DFT results

O$_{4}$ScY (space group Cm, #8) by DFT-HSE06 -> calculated VBM–CBM gap 5.39 eV
BiGaO$_{3}$ (space group R-3, #148), (11-20) face, 7.8 Å slab by DFT-PBEsol -> calculated VBM–CBM gap 2.69 eV
Cd$_{2}$P$_{4}$Sr$_{3}$ (space group C2/m, #12), (010) face, 4.3 Å slab by DFT (LDA) -> calculated VBM–CBM gap 0.52 eV
AuCa$_{2}$Sr (space group Pnma, #62), (010) face, 9.9 Å slab by DFT-r2SCAN -> calculated VBM–CBM gap 0.00 eV
MoTaW$_{4}$ (space group P2$_{1}$/m, #11), (001) face, 15.5 Å slab by DFT-HSE06 -> calculated VBM–CBM gap 0.00 eV
Ga5NPAs3 (space group Cm), (010) surface, 5.7 Å film by DFT-r2SCAN -> calculated VBM–CBM gap 0.98 eV
AgCuInSc (space group F-43m, #216), (110) face, 13.8 Å slab by HSE12 -> calculated VBM–CBM gap 0.00 eV
CoFe$_{5}$Ni$_{4}$ (space group P4/mmm, #123), (110) face, 5.2 Å slab by DFT-PBEsol -> calculated VBM–CBM gap 0.00 eV
LaCoC2 (space group Amm2), (010) surface, 11.3 Å film by r2SCAN+rVV10 -> calculated VBM–CBM gap 0.00 eV
Ag$_{2}$Ga$_{9}$Mg$_{3}$ (space group C2/m, #12), (010) face, 9.6 Å slab by DFT-HSE06 -> calculated VBM–CBM gap 0.00 eV
ThCl4 (space group I41/a) by HISS+SOC -> calculated VBM–CBM gap 6.08 eV
GaMgNiRu (space group F-43m, #216), (110) face, 4.2 Å slab by HISS -> calculated VBM–CBM gap 0.00 eV
B2 SmTl by r2SCAN+SOC -> calculated VBM–CBM gap 0.00 eV
Mo2Cr3Fe (space group R-3m) by DFT (LDA) -> calculated VBM–CBM gap 0.00 eV
C$_{4}$Ta$_{3}$Ti (space group R-3m, #166), (11-20) face, 4.7 Å slab by DFT-HSE06 -> calculated VBM–CBM gap 0.00 eV
CuGeHf$_{2}$ (space group P2$_{1}$/m, #11) by HSEsol -> calculated VBM–CBM gap 0.00 eV
U2RuC2 (space group No. 139), (001) surface plane, 18.5 Å thick film by PBEsol+SOC -> calculated VBM–CBM gap 0.00 eV
Mg2Zr2Zn (space group I4/mmm) by TM -> calculated VBM–CBM gap 0.00 eV
As$_{2}$MnPdSr (space group I-4m2, #119) by HSEsol -> calculated VBM–CBM gap 0.00 eV
NiO$_{3}$Pt (space group R-3, #148), (11-20) face, 10.3 Å slab by DFT-PBEsol (remark: not the ground state) -> calculated VBM–CBM gap 0.00 eV
InLa$_{2}$Zn$_{2}$ (space group P4/mbm, #127), (100) face, 10.8 Å slab by N12 -> calculated VBM–CBM gap 0.00 eV
Cl$_{2}$IK$_{3}$ (space group P-3m1, #164), (11-20) face, 4.6 Å slab by DFT (LDA) -> calculated VBM–CBM gap 3.77 eV
CHf$_{2}$Zn (space group Cmcm, #63), (001) face, 6.7 Å slab by r2SCAN+SOC -> calculated VBM–CBM gap 0.00 eV
HfS$_{6}$SnTi (space group Cm, #8) by GAM -> calculated VBM–CBM gap 0.85 eV